Formula  Case  Method  Remark  Result
gaseous Sb(CF3)3  name: tris(trifluoromethyl)antimony  binary-encounter-Bethe (BEB) theory on Hartree-Fock orbitals with an ωB97M-V threshold  not checked against measurements  total EI cross section (100 eV) 15.1 Å²; total EI cross section (200 eV) 14.0 Å²; total EI cross section (500 eV) 9.36 Å²; total EI cross section (1000 eV) 5.99 Å²
amorphous InGaO_x (In/Ga = 2/1)  Ga atom (bonded to 4 O; 3.80 Å from the defect) at interstitial H (charge +1; as a hydroxyl; nearest metals Ga at 2.4 Å, In at 2.7 Å, Ga at 2.8 Å, Ga at 3.0 Å and In at 3.2 Å)  r²SCAN  not checked against measurements; a learned potential made the glass; without the cell's charged background, about 0.2 eV higher per unit of positive charge; with the core hole its sign may differ  Ga 1s binding energy shift without final-state effects, relative to the Ga average in the defect-free film 0.07 eV; defect-induced initial-state shift in the Ga 1s binding energy of the same atom -0.02 eV